DFT results

Q: What does B2GP-PLYP-D3(BJ)//ωB97X-D3(BJ) give for the gas-phase dissociation GeF(NH2)2 → Ge(NH2)2 + F (remark: not checked against measurements)?
A: The D_0 is 3.26 eV.

Task: estimate the rev-vdW-DF2 result for the reaction Ir(EtCp)(CO)* → Ir(EtCp)* + CO* on Ir(111) (remark: this method missed its lab check).
Answer: activation energy from the adsorbed reactant 0.07 eV